Simulation summary

Ni3Si in Pm-3m, #221, one F atom captured by the Ni monovacancy | RPBE on rescaled r2SCAN geometries (remark: not checked against measurements) | common logarithm of the vacancy content per matrix atom that puts half of the F in F–vacancy complexes at 100 °C -29.9 | common logarithm of the vacancy content per matrix atom that puts half of the F in F–vacancy complexes at 400 °C -17.1 | common logarithm of the vacancy content per matrix atom that puts half of the F in F–vacancy complexes at 800 °C -11.1
Mo3Si in Pm-3n, #223, one F atom captured by the Mo monovacancy | RPBE on rescaled r2SCAN geometries (remark: not checked against measurements) | common logarithm of the vacancy content per matrix atom that puts half of the F in F–vacancy complexes at 100 °C -44.3 | common logarithm of the vacancy content per matrix atom that puts half of the F in F–vacancy complexes at 400 °C -24.7 | common logarithm of the vacancy content per matrix atom that puts half of the F in F–vacancy complexes at 800 °C -15.6